First-principles data

rhombohedral ZrSeHI (space group No. 160), 2D sheet, N = 2 layers / HSE12s (remark: doubtful) / electron affinity: 2.46 eV
(010)-oriented monoclinic ordered Sr0.2Ca0.8O surface (space group No. 12), d_slab = 3.4 Å / HSE06 / electron affinity: 1.15 eV
SrCaSn (space group F-43m), (110) surface, 13.6 Å film / HSE06 / electron affinity: 2.74 eV
(010)-oriented monoclinic ordered Mg0.5Hg0.5S surface (space group No. 8), d_slab = 3.8 Å / r²SCAN / electron affinity: 3.65 eV
(11-20)-oriented hexagonal BaGaAl surface (space group No. 187), d_slab = 4.4 Å / SCAN+rVV10 / electron affinity: 2.86 eV
KLuO2 (space group R-3m), (11-20) surface, 5.0 Å film / r²SCAN / electron affinity: 1.49 eV
CrPS3Te, Zn_Cr in a sheet, site fraction 1/6 / LDA / electron affinity: 5.50 eV
MgCu2SiS4 (space group I-42m), (100) surface, 10.8 Å film / r²SCAN / electron affinity: 4.37 eV
(100)-oriented tetragonal MgCu2SiSe4 surface (space group No. 121), d_slab = 14.2 Å / HSE06 / electron affinity: 4.70 eV
Mg2HgZnS4 (space group I-42m), (100) surface, 8.5 Å film / HISS+SOC / electron affinity: 3.67 eV
In4Se3S (space group P2/m), sheet, 2 layers / rVV10 / electron affinity: 4.97 eV
In2Al2N3P (space group P3m1), (11-20) surface, 6.8 Å film / GGA-PBEsol / electron affinity: 4.23 eV
(100)-oriented tetragonal Cs2CdGeTe4 surface (space group No. 121), d_slab = 9.0 Å / GGA-PBEsol / electron affinity: 3.90 eV
GeSi5 (space group P21/m), (001) surface, 9.5 Å film, hydrogen-capped / BEEF-vdW / electron affinity: 3.87 eV
(010)-oriented orthorhombic ordered Sc0.4In0.2Al0.4N surface (space group No. 44), d_slab = 8.8 Å / GGA-PBEsol / electron affinity: 2.72 eV
(11-20)-oriented trigonal CaIn2Ge2 surface (space group No. 164), d_slab = 4.4 Å / optB88-vdW / electron affinity: 3.98 eV